First-principles data

optB86b-vdW gives As$_{2}$TeSe$_{2}$ (R-3m, #166) a V/N of 24.5 Å³ per atom.
r²SCAN gives Ca$_{2}$AsI (R-3m, #166) a compression modulus of 34 GPa.
r²SCAN gives the (100) face of Si(CN$_{2}$)$_{2}$ (silicon dicarbodiimide) (Pn-3m, #224) a surface energy of 1.13 J m⁻².
HSE gives chalcopyrite CdSiAs2 (I-42d) a calculated VBM–CBM gap of 1.44 eV. In experiments on it, the band gap is 1.55 eV (chalcopyrite, 298 K, direct).
HSE06+D3 gives Cu$_{2}$BeGeSe$_{4}$ (I-42m, #121) a calculated VBM–CBM gap of 0.89 eV.
r2SCAN+rVV10 gives Sb(BF$_{4}$)F$_{4}$ (Cmcm, #63) a compression modulus of 15 GPa.
r²SCAN gives the (001) surface of HfPdGe (P21/m) a surface energy of 1.89 J m⁻².
r²SCAN gives K$_{2}$HfF$_{6}$ (potassium fluorohafnate) (Fm-3m, #225) a density of 4.00 g/cm3, a ΔE vs. competing phases of 92 meV/atom and a cohesion energy of 5.10 eV per atom. When K2HfF6 (C2/c) is measured, the density is 4.76 g/cm³.